{"formula": "Ti2AlC", "sg": "P6_3/mmc, no. 194", "case": "one He atom captured by the Ti monovacancy, He coordinated by 3 Ti, one Al displaced from its lattice site onto the Ti sublattice", "xc": "r2SCAN", "d_min(He-Ti) [Å]": 2.22, "He–vacancy distance (vacancy on the nearest ideal Al site) [Å]": 0.98}